{"compound": "In6N5As", "space_group": "No. 157", "system": "neutral arsenic on the indium site (site 3 of 3), supercell size: 36 atoms, reference: pure elements", "method": "r²SCAN", "formation enthalpy [eV]": 2.2}
{"compound": "InGa3Al3N7", "space_group": "No. 160", "system": "neutral gallium vacancy (site 1 of 3), supercell size: 42 atoms, reference: pure elements", "method": "HSE06", "remark": "doubtful: it includes the strain energy of another functional's geometry", "formation enthalpy [eV]": 7.6}